DFT results

| Formula | Space group | Theory | Absorption cross section per unit volume of a small sphere in water from 400 to 700 nm [μm²/μm³] | Absorption cross section per unit volume of a small sphere in water from 700 to 1350 nm [μm²/μm³] |
|---|---|---|---|---|
| Ti3Mn3SiAs2 | P-62m | r²SCAN | 15 | 4.4 |
| orthorhombic Ba2GaAsP | Pmmn, No. 59 | r2SCAN+rVV10 | 14 | 8.3 |